{"compound": "scandium gallium nitride Sc3GaN4", "space_group": "Cmmm, no. 65", "method": "r²SCAN", "min. optical phonon freq. at Γ (imag. as negative) [cm^-1]": 89.59, "average lattice thermal conductivity at 300 K [W m-1 K-1]": 6.020, "mean κ_lat of the monoisotopic crystal at T = 300 K [W m-1 K-1]": 6.026}
{"compound": "vanadium niobium carbide VNbC2", "space_group": "P-6m2, no. 187", "method": "GGA-PBEsol", "density of states within about 0.2 eV of the Fermi energy [states/eV per atom]": 0.584, "mean magnitude of the group velocity on the Fermi surface [10⁵ m/s]": 4.438, "direction-averaged Drude plasma frequency [eV]": 5.407, "Drude plasma frequency for light polarized in the basal plane [eV]": 4.668, "c-axis unscreened plasma energy [eV]": 6.643, "directionally averaged resistivity–mean free path product [10⁻¹⁶ Ω m²]": 8.235}
{"compound": "KNaS2O5", "space_group": "P2_1/m, no. 11", "method": "BLYP", "average electron effective mass [m0]": 1.82}
{"compound": "Cs2Sr2PBi", "space_group": "P4mm", "system": "+3% biaxial strain in the (100) plane", "method": "HSE12", "calculated smallest valence-to-conduction band gap at the same k-point [eV]": 1.471}